Simulation summary

- MnSnPb [Ima2]: MACE-MPA-0 (machine-learned potential) transverse speed of sound in a polycrystal 1.569 km/s, elastic Debye temperature 184.2 K
- Al8GaInN10 [P4/m, tetragonal]: PET-OMat-S (machine-learned potential) transverse speed of sound in a polycrystal 5.849 km/s, elastic Debye temperature 922.1 K
- Zn2CdHgTe3Se [Cm]: Stillinger-Weber (force field) transverse speed of sound in a polycrystal 1.809 km/s, elastic Debye temperature 195.5 K
- TaMo<sub>7</sub>W [Imm2]: EAM (force field) transverse speed of sound in a polycrystal 3.143 km/s, elastic Debye temperature 416.1 K
- BaCa<sub>3</sub>Zn<sub>2</sub>N<sub>2</sub>Sb<sub>2</sub> [Pm]: MACE-MPA-0 (machine-learned potential) transverse speed of sound in a polycrystal 2.122 km/s, elastic Debye temperature 245.2 K
- TaW<sub>3</sub>Mo<sub>4</sub> [P2/m]: DFT (PBEsol) transverse speed of sound in a polycrystal 3.016 km/s, elastic Debye temperature 400.3 K
- FeMnCo2Ni8 [P-31m]: DFT (r2SCAN) transverse speed of sound in a polycrystal 2.961 km/s, elastic Debye temperature 445.9 K
- SrBi<sub>2</sub>HfS<sub>5</sub>O [P1]: MACE-MPA-0 (machine-learned potential) transverse speed of sound in a polycrystal 1.576 km/s, elastic Debye temperature 178.7 K
- Mg6SSe5 [C2/m]: DFT (PBEsol) transverse speed of sound in a polycrystal 3.374 km/s, elastic Debye temperature 411.2 K
- LaLu<sub>5</sub>N<sub>6</sub> [C2/m]: DFT (PBEsol) transverse speed of sound in a polycrystal 3.399 km/s, elastic Debye temperature 465.2 K
- Ta<sub>16</sub>Cu<sub>2</sub>Au<sub>2</sub>AlGa<sub>3</sub> [I422]: PET-MAD-S 1.6 (machine-learned potential) transverse speed of sound in a polycrystal 2.606 km/s, elastic Debye temperature 336.7 K
- BaSrAg2AsSb [Imm2]: MACE-MPA-0 (machine-learned potential) transverse speed of sound in a polycrystal 1.995 km/s, elastic Debye temperature 215.4 K
- Co2Sb2TeS [P21]: MACE-MPA-0 (machine-learned potential) transverse speed of sound in a polycrystal 2.643 km/s, elastic Debye temperature 327.5 K
- Sr<sub>6</sub>AsP<sub>2</sub>At<sub>3</sub> [C2/m]: PET-MAD-S 1.6 (machine-learned potential) transverse speed of sound in a polycrystal 1.736 km/s, elastic Debye temperature 172.2 K
- Fe<sub>3</sub>Co [P4/nmm]: DFT (PBEsol) transverse speed of sound in a polycrystal 3.413 km/s, elastic Debye temperature 509.2 K
- Mg3BePo4 [P-43m]: PET-MAD-S 1.6 (machine-learned potential) transverse speed of sound in a polycrystal 1.624 km/s, elastic Debye temperature 167.6 K
- Zn<sub>4</sub>SiGeO<sub>8</sub> [I-4]: SevenNet-0 (machine-learned potential) transverse speed of sound in a polycrystal 2.871 km/s, elastic Debye temperature 417.4 K
- Os2Sb2TeS [P-1]: PET-MAD-S 1.6 (machine-learned potential) transverse speed of sound in a polycrystal 2.930 km/s, elastic Debye temperature 351.2 K
- Ta<sub>4</sub>CrW<sub>3</sub>N<sub>4</sub> [I4mm]: hybrid DFT (HSE06) transverse speed of sound in a polycrystal 3.595 km/s, elastic Debye temperature 519.3 K
- Lu<sub>2</sub>Sc<sub>4</sub>Al<sub>2</sub>N [I4/mmm]: PET-OMAD-S (machine-learned potential) transverse speed of sound in a polycrystal 2.908 km/s, elastic Debye temperature 354.9 K
- Mg<sub>4</sub>SiGeO<sub>8</sub> [Pmc2<sub>1</sub>]: rigid-ion Morse (force field) transverse speed of sound in a polycrystal 3.927 km/s, elastic Debye temperature 589.0 K
- MnFeCo2Ni6 [P21/m]: MEAM (force field) transverse speed of sound in a polycrystal 3.078 km/s, elastic Debye temperature 457.8 K
- KMgSbBr2Cl4 [C2]: PET-OMat-S (machine-learned potential) transverse speed of sound in a polycrystal 1.399 km/s, elastic Debye temperature 146.3 K
- CaTi2InGa3 [Fmm2]: DFT (r2SCAN) transverse speed of sound in a polycrystal 2.922 km/s, elastic Debye temperature 363.2 K
- Lu<sub>2</sub>SiGeO<sub>7</sub> [Cm]: SevenNet-0 (machine-learned potential) transverse speed of sound in a polycrystal 2.981 km/s, elastic Debye temperature 420.1 K
- TaNb3W5 [Imm2]: PET-OMat-S (machine-learned potential) transverse speed of sound in a polycrystal 2.261 km/s, elastic Debye temperature 294.4 K
- Ru<sub>2</sub>Co<sub>3</sub>Ni<sub>5</sub>Ag<sub>6</sub> [P1]: PET-OMat-S (machine-learned potential) transverse speed of sound in a polycrystal 2.232 km/s, elastic Debye temperature 310.9 K
- CaMgAg<sub>2</sub>Au<sub>3</sub> [C2]: PET-OMAD-S (machine-learned potential) transverse speed of sound in a polycrystal 1.630 km/s, elastic Debye temperature 204.8 K
- Sr2La6LiMg3 [I4mm]: PET-OMat-S (machine-learned potential) transverse speed of sound in a polycrystal 1.786 km/s, elastic Debye temperature 179.3 K
- MgHgZn6S4Se4 [Fmm2]: PET-OMat-S (machine-learned potential) transverse speed of sound in a polycrystal 2.312 km/s, elastic Debye temperature 270.6 K
- La<sub>4</sub>Y<sub>4</sub>SnGe<sub>3</sub>O<sub>2</sub> [Amm2]: SevenNet-0 (machine-learned potential) transverse speed of sound in a polycrystal 1.733 km/s, elastic Debye temperature 198.0 K
- barium metatantalate [C2/m]: DFT (PBEsol) transverse speed of sound in a polycrystal 2.502 km/s, elastic Debye temperature 333.4 K